crystal & functional & conduction band offset E$_c$(top layer) − E$_c$(bottom layer) [eV] \\
\hline
2D heterostructure CdPSe$_3$/ZrNI & r²SCAN+rVV10 with HSE06 band edges & 0.344 \\